DFT results

Pd2AuIn (#123) / r2SCAN / density: 13.11 g/cm³ / energy above competing phases: -41 meV/atom / cohesive energy: 3.98 eV/atom / states at Fermi level: 0.18 per eV per atom
Ba16LaCu7TaTe7O48 (P4/mmm) / r2SCAN+U / largest atomic moment: 0.73 μB / magnetisation: 0.00 T / lead of parallel spins over the best other order: -12 meV per magnetic atom